Within PET-OMAD-S+D3(BJ) (machine-learned potential), Li2KP (R-3m) (remark: without LO-TO splitting) is found to have a top zone-centre optical mode of 471 cm^-1.
Within hybrid DFT (HSE06), Al5P3Bi2 (R3m) is found to have a cell volume per atom of 25 Å^3/atom.
Within rVV10, ordered TiS0.5Se1.5 (Pm) is found to have a smallest first-neighbour distance of selenium of 2.572 Å and a maximum first-shell Se–neighbour separation r_max of 2.605 Å.
Within DFT (PBEsol), Ga2InAlS4Se2 (P1) (uniaxial strain ε = +2.4% along [010]) (remark: without LO-TO splitting) is found to have a top zone-centre optical mode of 424 cm^-1.